{"compound": "CsN3", "space_group": "R-3m, #166", "method": "PET-OMAD-S (machine-learned potential)", "shear modulus (Hill average) [GPa]": 2.77, "Young's modulus (Hill average) [GPa]": 7.81, "elastic constant C11 [GPa]": 22.88, "elastic constant C12 [GPa]": 9.11, "elastic constant C13 [GPa]": 10.05, "elastic constant C33 [GPa]": 26.49}